Simulation summary

r2SCAN meta-GGA gives interstitial Mg (Mgᵢ) in wurtzite indium nitride a distance from the Mg atom to its nearest neighbour, N (charge +2) of 2.10 Å. HSE06 hybrid DFT predicts that Mg on Ga's site in GaAl7N8 (Cm) (an ordered alloy) has a distance from the Mg atom to its nearest neighbour, N (charge 0) of 1.99 Å, a displacement of the Mg atom from the lattice site (charge 0) of 0.11 Å, a distance from the Mg atom to its nearest neighbour, N (charge -1) of 2.02 Å and a displacement of the Mg atom from the lattice site (charge -1) of 0.02 Å.